- PdGa5 (I4/mcm): r²SCAN net magnetic moment 0.0 μB/atom
- YZrSb (No. 139): r²SCAN (remark: the magnetic order is undecided) net magnetic moment 0.1 μB/atom
- Cd(IO$_{3}$)$_{2}$ (No. 41): r2SCAN+rVV10 net magnetic moment 0.0 μB/atom
- ordered Ba$_{0.5}$Sr$_{0.5}$ZrO$_{3}$ (No. 225): r2SCAN+rVV10 net magnetic moment 0.0 μB/atom
- NbO2Br (Pbcm): r2SCAN+D4 net magnetic moment 0.0 μB/atom
- KBaCaPt (No. 156): r²SCAN net magnetic moment 0.0 μB/atom
- BaLaPt$_{2}$Si$_{2}$ (No. 4): r²SCAN net magnetic moment 0.0 μB/atom
- Lu$_{2}$AsTe (No. 166): GGA-PBE net magnetic moment 0.0 μB/atom
- Ca$_{2}$Pd$_{6}$H (No. 160): r²SCAN net magnetic moment 0.0 μB/atom
- Ba$_{3}$Re$_{2}$Os$_{4}$P$_{6}$ (No. 139): r²SCAN net magnetic moment 0.0 μB/atom
- LaNiAl2 (Cmcm): r²SCAN net magnetic moment 0.0 μB/atom
- SmTcIrP$_{2}$ (No. 129): DFT-LDA (remark: 4f moments left out) net magnetic moment 0.0 μB/atom
- Th$_{2}$N$_{2}$S (No. 164): r2SCAN+rVV10 net magnetic moment 0.0 μB/atom
- CuThON (No. 160): r2SCAN+rVV10 net magnetic moment 0.0 μB/atom
- ThTeO4 (Pca21): r2SCAN+rVV10 net magnetic moment 0.0 μB/atom
- HfPd2Au (I4/mmm): r²SCAN net magnetic moment 0.0 μB/atom
- Y2C electride (R-3m): r2SCAN+rVV10 net magnetic moment 0.1 μB/atom
- ordered Cs$_{0.5}$Li$_{0.5}$Ir$_{2}$Si$_{2}$ (No. 99): GGA-PBE net magnetic moment 0.0 μB/atom
- rhombohedral BiAlO$_{3}$ (No. 161): r2SCAN+D4 net magnetic moment 0.0 μB/atom
- GdLuAl2O6 (Pmn21): r²SCAN (remark: the magnetic order is undecided) net magnetic moment 0.7 μB/atom
- NaLiMoO$_{4}$ (No. 91): r²SCAN net magnetic moment 0.0 μB/atom
- TlTi$_{6}$S$_{8}$ (No. 147): r²SCAN net magnetic moment 0.0 μB/atom
- Ba$_{2}$MnNbO$_{6}$ (No. 139): r²SCAN net magnetic moment 0.0 μB/atom
- Y$_{7}$S$_{8}$ (No. 225): r2SCAN+rVV10 net magnetic moment 0.0 μB/atom
- NiInAsO$_{6}$ (No. 149): r2SCAN+rVV10 net magnetic moment 0.0 μB/atom
- melilite-type Ba$_{2}$ZnGe$_{2}$O$_{7}$: r²SCAN net magnetic moment 0.0 μB/atom
- Na$_{2}$PbCl$_{6}$ (No. 149): r2SCAN+rVV10 net magnetic moment 0.0 μB/atom
- LiPbIO$_{6}$ (No. 149): r2SCAN+rVV10 net magnetic moment 0.0 μB/atom
- SrSnO3 (Imma): r2SCAN+rVV10 net magnetic moment 0.0 μB/atom
- CuZrTe$_{2}$ (No. 164): r2SCAN+rVV10 net magnetic moment 0.0 μB/atom
- NbCu$_{2}$P$_{2}$ (No. 164): r²SCAN net magnetic moment 0.0 μB/atom
- Ruddlesden–Popper Cs$_{2}$SnI$_{2}$Cl$_{2}$: vdW-DF-cx net magnetic moment 0.0 μB/atom